Computed values

Crystal & Symmetry & System & Functional & Calculated bandgap energy [eV] & observed \\
\hline
CsPbSiO$_3$F & P$\bar{6}$m2, No. 187 & - & evGW0@r²SCAN & 5.10 & - \\
C18H8N4O2 & P21/c & - & DSH & 3.34 & - \\
La$_2$Pd$_2$O$_7$ & Fd$\bar{3}$m, No. 227 & using the La$_2$Ni$_2$O$_7$ cell parameters & mTASK & 1.17 & - \\
Hf$_3$ZrNi$_4$Ga$_2$Sb$_2$ & C2, No. 5 & -2.4% uniaxial strain parallel to [001] & hybrid DFT (HSE06) & 0.55 & - \\
Ba$_4$SnF$_{10}$ & I4/m, No. 87 & - & SCAN & 5.14 & - \\
Be$_2$Zn$_5$S$_7$ & R3m, No. 160 & under biaxial strain of +1% in the (0001) plane & GW (G₀W₀@r²SCAN) & 3.96 & - \\
BaBi$_2$HfO$_6$ & R3, No. 146 & - & DD-RSH-CAM & 4.63 & - \\
C$_{28}$H$_{20}$N$_2$O$_2$S$_2$ & P2$_1$/c, No. 14 & - & SCC-DFTB+LJ (tight binding) & 1.37 & - \\
Ga$_3$BAs$_4$ & Cm, No. 8 & - & hybrid DFT (HSE06) & 1.14 & - \\
Y2ScBiS6 & C2/m & on the lattice of Y2LuScS6 & hybrid DFT (HSE06) & 0.96 & - \\
Ba$_2$Zn$_2$PSbO & Cm, No. 8 & - & hybrid DFT (HSE06) & 1.07 & - \\
RhLi7 & Fm-3m & +3.38% shear strain between [001] and [110] & DFT-LDA & 0.00 & - \\
Rb$_2$AgCrI$_6$ & P$\bar{3}$m1, No. 164 & alternating spin-up and spin-down (10$\bar{1}$1) planes & hybrid DFT (HSE06) & 1.72 & - \\
ilmenite-type ZnGeO$_3$ & R$\bar{3}$, No. 148 & - & GW (G₀W₀@r²SCAN) & 4.71 & - \\
SrTaO$_2$ & C2/m, No. 12 & - & hybrid DFT (HSE06) & 0.00 & - \\
LiPt$_3$ & Pm$\bar{3}$m, No. 221 & - & OFR2 & 0.00 & - \\
NaScAs$_2$O$_7$ & C2, No. 5 & under biaxial strain of +2% in the (001) plane & DFT (r2SCAN) & 4.34 & - \\
NaCl-type YSe & - & uniaxial ε_[001] = +1.6%, ε$_⊥$ = 0 & DFT-LDA & 0.00 & unstrained YSe (Fm-3m): band gap 0 eV (a metal, no gap) \\
CuAl$_3$ & P6$_3$/mmc, No. 194 & using the RhAl$_3$ cell parameters & hybrid DFT (HSE06) & 0.00 & - \\
C$_{16}$H$_2$Br$_2$F$_{10}$N$_4$ & P$\bar{1}$, No. 2 & - & GW (G₀W₀@HSE06) & 4.89 & - \\
CsLaSn$_2$O$_6$ & P4/mmm, No. 123 & - & vdW-DF & 0.92 & - \\
RbCaH$_3$ & Pm$\bar{3}$m, No. 221 & under biaxial strain of +2.4% in the (001) plane & hybrid DFT (HSE06) & 4.46 & - \\
Bi$_3$SbSe$_2$Te$_4$ & Pm, No. 6 & - & r²SCAN50 & 2.19 & - \\
LiAuH2S2 & Pm & at 12 GPa & DFT (r2SCAN) & 1.05 & - \\